r²SCAN gives the 18 Zn atoms in amorphous In-Ga-Zn-O (In:Ga:Zn = 2:1:1) (defect-free, quenched sample 1) (remark: such values missed their lab check; a learned potential made the glass) a mean size of the quadrupole coupling C_Q of ⁶⁷Zn (over all) of 20.6 MHz, a mean size of the quadrupole coupling C_Q of ⁶⁷Zn (over the 13 bonded to 4 O) of 20.3 MHz and a mean size of the quadrupole coupling C_Q of ⁶⁷Zn (over the 4 bonded to 5 O) of 12.4 MHz.

detailed balance with unit sticking on rev-vdW-DF2 gives surface-bound Al(2,4-pentanedionate)Cl2 on RhAl (110), Al/Rh-terminated (acac: acetylacetonate) (remark: this method missed its lab check on binding energies) a log10 of the desorption rate constant in s⁻¹ (200 °C) of 3.1, a log10 of the desorption rate constant in s⁻¹ (300 °C) of 6.1 and a log10 of the desorption rate constant in s⁻¹ (400 °C) of 8.2.